Simulation summary

Conduction electrons in V2O3(SeO4)2 [C2/c] was studied in HSE06+SOC, where its Seebeck coefficient at 300 K and a carrier concentration of 1e+18 cm⁻³ equals -630 μV/K, its Seebeck coefficient at 300 K and a carrier concentration of 1e+19 cm⁻³ equals -433 μV/K, its Seebeck coefficient at 300 K and a carrier concentration of 1e+20 cm⁻³ equals -243 μV/K and its Seebeck coefficient at 300 K and a carrier concentration of 1e+21 cm⁻³ equals -92 μV/K. Electrons in AlTaO4 [Pnc2] was studied in HSE06+SOC, where its Seebeck coefficient at 300 K and a carrier concentration of 1e+18 cm⁻³ equals -758 μV/K, its Seebeck coefficient at 300 K and a carrier concentration of 1e+19 cm⁻³ equals -560 μV/K, its Seebeck coefficient at 300 K and a carrier concentration of 1e+20 cm⁻³ equals -363 μV/K and its Seebeck coefficient at 300 K and a carrier concentration of 1e+21 cm⁻³ equals -173 μV/K. Within r2SCAN+SOC, conduction electrons in C4H10CuIN2 [C2/m] is found to have a Seebeck coefficient at 300 K and a carrier concentration of 1e+18 cm⁻³ of -450 μV/K, a Seebeck coefficient at 300 K and a carrier concentration of 1e+19 cm⁻³ of -256 μV/K, a Seebeck coefficient at 300 K and a carrier concentration of 1e+20 cm⁻³ of -95 μV/K and a Seebeck coefficient at 300 K and a carrier concentration of 1e+21 cm⁻³ of -29 μV/K. Within r2SCAN+SOC, holes in Li4GeO4 [Cmcm] is found to have a Seebeck coefficient at 300 K and a carrier concentration of 1e+18 cm⁻³ of 732 μV/K, a Seebeck coefficient at 300 K and a carrier concentration of 1e+19 cm⁻³ of 534 μV/K, a Seebeck coefficient at 300 K and a carrier concentration of 1e+20 cm⁻³ of 341 μV/K and a Seebeck coefficient at 300 K and a carrier concentration of 1e+21 cm⁻³ of 175 μV/K. Within r2SCAN+SOC, holes in Mg4TeSe3 [R3m] is found to have a Seebeck coefficient at 300 K and a carrier concentration of 1e+18 cm⁻³ of 452 μV/K, a Seebeck coefficient at 300 K and a carrier concentration of 1e+19 cm⁻³ of 254 μV/K, a Seebeck coefficient at 300 K and a carrier concentration of 1e+20 cm⁻³ of 71 μV/K and a Seebeck coefficient at 300 K and a carrier concentration of 1e+21 cm⁻³ of 22 μV/K. Conduction electrons in C4H5LiO6 [P2_1] was studied in HSE06+SOC, where its Seebeck coefficient at 300 K and a carrier concentration of 1e+18 cm⁻³ equals -777 μV/K, its Seebeck coefficient at 300 K and a carrier concentration of 1e+19 cm⁻³ equals -579 μV/K, its Seebeck coefficient at 300 K and a carrier concentration of 1e+20 cm⁻³ equals -381 μV/K and its Seebeck coefficient at 300 K and a carrier concentration of 1e+21 cm⁻³ equals -187 μV/K. Within r2SCAN+SOC, electrons in SnB2O3F2 [P31m] is found to have a Seebeck coefficient at 300 K and a carrier concentration of 1e+18 cm⁻³ of -617 μV/K, a Seebeck coefficient at 300 K and a carrier concentration of 1e+19 cm⁻³ of -420 μV/K, a Seebeck coefficient at 300 K and a carrier concentration of 1e+20 cm⁻³ of -228 μV/K and a Seebeck coefficient at 300 K and a carrier concentration of 1e+21 cm⁻³ of -81 μV/K. Holes in BeAlSiO4(OH) [P2_1/c] was studied in r2SCAN+SOC, where its Seebeck coefficient at 300 K and a carrier concentration of 1e+18 cm⁻³ equals 735 μV/K, its Seebeck coefficient at 300 K and a carrier concentration of 1e+19 cm⁻³ equals 536 μV/K, its Seebeck coefficient at 300 K and a carrier concentration of 1e+20 cm⁻³ equals 338 μV/K and its Seebeck coefficient at 300 K and a carrier concentration of 1e+21 cm⁻³ equals 142 μV/K. Holes in MgCdTeSe [I212121] was studied in r2SCAN+SOC, where its Seebeck coefficient at 300 K and a carrier concentration of 1e+18 cm⁻³ equals 452 μV/K, its Seebeck coefficient at 300 K and a carrier concentration of 1e+19 cm⁻³ equals 267 μV/K, its Seebeck coefficient at 300 K and a carrier concentration of 1e+20 cm⁻³ equals 140 μV/K and its Seebeck coefficient at 300 K and a carrier concentration of 1e+21 cm⁻³ equals 65 μV/K. Conduction electrons in L21 Ru2TiSi was studied in r2SCAN+SOC (remark: The undoped crystal's own electrons and holes change the coefficient by 10 μV/K or more up to 10¹⁹ per cm³ at 300 K, up to 10²⁰ at 600 K and up to 10²⁰ at 900 K, and the second set's often at heavier doping and lower temperature too. Those values, of which some even have their sign reversed, hang on the gap, and on giving electrons and holes the same relaxation time. HSE06 gives these bands a gap of 0.71 eV), where its Seebeck coefficient at 300 K and a carrier concentration of 1e+18 cm⁻³ equals -5 μV/K, its Seebeck coefficient at 300 K and a carrier concentration of 1e+19 cm⁻³ equals -222 μV/K, its Seebeck coefficient at 300 K and a carrier concentration of 1e+20 cm⁻³ equals -117 μV/K and its Seebeck coefficient at 300 K and a carrier concentration of 1e+21 cm⁻³ equals -28 μV/K. Within r2SCAN+SOC, conduction electrons in BeCdGe2P4 [I-4] is found to have a Seebeck coefficient at 300 K and a carrier concentration of 1e+18 cm⁻³ of -409 μV/K, a Seebeck coefficient at 300 K and a carrier concentration of 1e+19 cm⁻³ of -224 μV/K, a Seebeck coefficient at 300 K and a carrier concentration of 1e+20 cm⁻³ of -102 μV/K and a Seebeck coefficient at 300 K and a carrier concentration of 1e+21 cm⁻³ of -54 μV/K. Within r2SCAN+SOC, holes in Cu2TiTe3 [C2/m] (remark: The undoped crystal's own electrons and holes change the coefficient by 10 μV/K or more up to 10²⁰ per cm³ at 300 K, up to 10²⁰ at 600 K and up to 10²⁰ at 900 K, and the second set's often at heavier doping and lower temperature too. Those values hang on the overlap, and on giving electrons and holes the same relaxation time. r2SCAN can close a real gap. HSE06 gives these bands a gap of 0.32 eV) is found to have a Seebeck coefficient at 300 K and a carrier concentration of 1e+18 cm⁻³ of 25 μV/K, a Seebeck coefficient at 300 K and a carrier concentration of 1e+19 cm⁻³ of 44 μV/K, a Seebeck coefficient at 300 K and a carrier concentration of 1e+20 cm⁻³ of 94 μV/K and a Seebeck coefficient at 300 K and a carrier concentration of 1e+21 cm⁻³ of 35 μV/K. Within HSE06+SOC, holes in Ba2Lu2O5 [Ima2] is found to have a Seebeck coefficient at 300 K and a carrier concentration of 1e+18 cm⁻³ of 542 μV/K, a Seebeck coefficient at 300 K and a carrier concentration of 1e+19 cm⁻³ of 343 μV/K, a Seebeck coefficient at 300 K and a carrier concentration of 1e+20 cm⁻³ of 151 μV/K and a Seebeck coefficient at 300 K and a carrier concentration of 1e+21 cm⁻³ of 53 μV/K. Within r2SCAN+SOC, conduction electrons in Cu2Al2Te3S [C2] is found to have a Seebeck coefficient at 300 K and a carrier concentration of 1e+18 cm⁻³ of -314 μV/K, a Seebeck coefficient at 300 K and a carrier concentration of 1e+19 cm⁻³ of -139 μV/K and a Seebeck coefficient at 300 K and a carrier concentration of 1e+20 cm⁻³ of -60 μV/K. Conduction electrons in Rb2U3O8(TeO3)2 [P-1] was studied in r2SCAN+SOC (remark: The electrons are so heavy that they may hop rather than move in bands, which the calculation assumes), where its Seebeck coefficient at 300 K and a carrier concentration of 1e+18 cm⁻³ equals -799 μV/K, its Seebeck coefficient at 300 K and a carrier concentration of 1e+19 cm⁻³ equals -601 μV/K, its Seebeck coefficient at 300 K and a carrier concentration of 1e+20 cm⁻³ equals -402 μV/K and its Seebeck coefficient at 300 K and a carrier concentration of 1e+21 cm⁻³ equals -207 μV/K. Within HSE06+SOC, holes in alpha-GeTe is found to have a Seebeck coefficient at 300 K and a carrier concentration of 1e+18 cm⁻³ of 465 μV/K, a Seebeck coefficient at 300 K and a carrier concentration of 1e+19 cm⁻³ of 270 μV/K, a Seebeck coefficient at 300 K and a carrier concentration of 1e+20 cm⁻³ of 110 μV/K and a Seebeck coefficient at 300 K and a carrier concentration of 1e+21 cm⁻³ of 35 μV/K. Within HSE06+SOC, conduction electrons in SrCuScSe3 [P2_1/m] is found to have a Seebeck coefficient at 300 K and a carrier concentration of 1e+18 cm⁻³ of -499 μV/K, a Seebeck coefficient at 300 K and a carrier concentration of 1e+19 cm⁻³ of -300 μV/K, a Seebeck coefficient at 300 K and a carrier concentration of 1e+20 cm⁻³ of -108 μV/K and a Seebeck coefficient at 300 K and a carrier concentration of 1e+21 cm⁻³ of -14 μV/K. Within r2SCAN+SOC, holes in KLiO [Cmce] is found to have a Seebeck coefficient at 300 K and a carrier concentration of 1e+18 cm⁻³ of 815 μV/K, a Seebeck coefficient at 300 K and a carrier concentration of 1e+19 cm⁻³ of 617 μV/K, a Seebeck coefficient at 300 K and a carrier concentration of 1e+20 cm⁻³ of 418 μV/K and a Seebeck coefficient at 300 K and a carrier concentration of 1e+21 cm⁻³ of 220 μV/K. Within r2SCAN+SOC, holes in CaPdF6 [R-3] (remark: The holes are so heavy that they may hop rather than move in bands, which the calculation assumes) is found to have a Seebeck coefficient at 300 K and a carrier concentration of 1e+18 cm⁻³ of 843 μV/K, a Seebeck coefficient at 300 K and a carrier concentration of 1e+19 cm⁻³ of 645 μV/K, a Seebeck coefficient at 300 K and a carrier concentration of 1e+20 cm⁻³ of 446 μV/K and a Seebeck coefficient at 300 K and a carrier concentration of 1e+21 cm⁻³ of 246 μV/K. Within HSE06+SOC, holes in InSeS [P21/c] is found to have a Seebeck coefficient at 300 K and a carrier concentration of 1e+18 cm⁻³ of 574 μV/K, a Seebeck coefficient at 300 K and a carrier concentration of 1e+19 cm⁻³ of 376 μV/K, a Seebeck coefficient at 300 K and a carrier concentration of 1e+20 cm⁻³ of 184 μV/K and a Seebeck coefficient at 300 K and a carrier concentration of 1e+21 cm⁻³ of 67 μV/K. Conduction electrons in Bi2Sn5S8 [P-3m1] was studied in r2SCAN+SOC (remark: The undoped crystal's own electrons and holes change the coefficient by 10 μV/K or more up to 10²⁰ per cm³ at 300 K, up to 10²⁰ at 600 K and up to 10²⁰ at 900 K, and the second set's often at heavier doping and lower temperature too. Those values, of which some even have their sign reversed, hang on the overlap, and on giving electrons and holes the same relaxation time. r2SCAN can close a real gap. HSE06 gives these bands no gap), where its Seebeck coefficient at 300 K and a carrier concentration of 1e+18 cm⁻³ equals 12 μV/K, its Seebeck coefficient at 300 K and a carrier concentration of 1e+19 cm⁻³ equals 12 μV/K, its Seebeck coefficient at 300 K and a carrier concentration of 1e+20 cm⁻³ equals 15 μV/K and its Seebeck coefficient at 300 K and a carrier concentration of 1e+21 cm⁻³ equals -33 μV/K. Electrons in Cs2SnAs2 [Ibam] was studied in HSE06+SOC, where its Seebeck coefficient at 300 K and a carrier concentration of 1e+18 cm⁻³ equals -502 μV/K, its Seebeck coefficient at 300 K and a carrier concentration of 1e+19 cm⁻³ equals -333 μV/K, its Seebeck coefficient at 300 K and a carrier concentration of 1e+20 cm⁻³ equals -219 μV/K and its Seebeck coefficient at 300 K and a carrier concentration of 1e+21 cm⁻³ equals -89 μV/K. Within HSE06+SOC, conduction electrons in LiScO2 [I4_1/amd] is found to have a Seebeck coefficient at 300 K and a carrier concentration of 1e+18 cm⁻³ of -466 μV/K, a Seebeck coefficient at 300 K and a carrier concentration of 1e+19 cm⁻³ of -271 μV/K, a Seebeck coefficient at 300 K and a carrier concentration of 1e+20 cm⁻³ of -104 μV/K and a Seebeck coefficient at 300 K and a carrier concentration of 1e+21 cm⁻³ of -54 μV/K. Within HSE06+SOC, holes in Zn2PtO4 [P4322] is found to have a Seebeck coefficient at 300 K and a carrier concentration of 1e+18 cm⁻³ of 665 μV/K, a Seebeck coefficient at 300 K and a carrier concentration of 1e+19 cm⁻³ of 467 μV/K, a Seebeck coefficient at 300 K and a carrier concentration of 1e+20 cm⁻³ of 274 μV/K and a Seebeck coefficient at 300 K and a carrier concentration of 1e+21 cm⁻³ of 114 μV/K.